* CsNaGd2S4 in R-3m, (0001) facet: r²SCAN+rVV10 surface energy γ 0.54 J/m^2
* MgSiAs2 in C222: r²SCAN volume per atom 23.3 Å³/atom
* BeI2 in I41/acd, (101) surface: r²SCAN+rVV10 surface energy γ 0.21 J/m^2
* Ta2Mo4C3N3 in Imm2: r²SCAN bulk modulus 364 GPa
* Bi3TaO7 in C2221: r²SCAN+rVV10 magnetic moment per atom 0.00 μB per atom
* CuPd3O4 in Cmmm, (201) facet: r²SCAN+rVV10 surface energy γ 1.31 J/m^2
* Ca2MgTe3 in P2/m: ensemble Monte Carlo (on r²SCAN's valleys corrected by HSE06) (remark: still rising where the simulation ends) maximum of the electron velocity–field curve 0.96 10⁷ cm/s
* Co4Ge3Sb6Te3 in R-3: r²SCAN density 7.38 g/cm³, ΔE vs. competing phases 9 meV atom⁻¹, cohesive energy 3.42 eV per atom